MgSnN2 in P3m1
functional: DFT-PBEsol
C44: 48.16 GPa

monoclinic ZrHfO4 in P21
functional: DFT-PBEsol
formation energy per atom: -3.60 eV atom⁻¹

rhombohedral MnGeS3 in R3
functional: DFT-PBE
remark: not the ground state
magnetization M: 0.01 μ_B/atom

trigonal GeSSe in P3m1
functional: DFT (LDA)
formation energy per atom: -0.23 eV atom⁻¹

orthorhombic Ba2SiO4 in Pnma, at 4 GPa
functional: HSE06@PBE
calculated lowest direct bandgap: 6.745 eV

NiAg2Al3 in P4/mmm, +1.5% biaxial strain in the (001) plane
functional: DFT-PBE
perpendicular strain ε⊥ along the (001) normal: -2.671 %

monoclinic WAlB3 in Cm
functional: DFT-PBEsol
near-Fermi-level density of states (DOS, window half-width ≈ 0.2 eV): 0.095 states/eV per atom

BaPbO3 in Imma, started as C2/m
functional: DFT-r2SCAN
remark: doubtful: it includes the strain energy of another functional's geometry
formation energy per atom: -1.96 eV atom⁻¹

tetragonal Hg2STe in P-4m2, +1% biaxial strain parallel to (001), zero out-of-plane strain
functional: DFT-PBEsol
calculated bandgap energy: 0.00 eV

trigonal Mo2S3Se in P-3m1, ε_biax = +3% in the (0001) plane
functional: PBE+D3(BJ)
perpendicular strain ε⊥ along the (0001) normal: -1.014 %

monoclinic MgCd2ZnO4 in Pm, +1.6% biaxial strain parallel to (100), zero out-of-plane strain
functional: PBE+D4
hole conductivity effective mass (directional harmonic mean): 0.367 m_e

cubic CsAlSe2 in Fd-3m
functional: WC
CBM effective mass: 0.17 m_e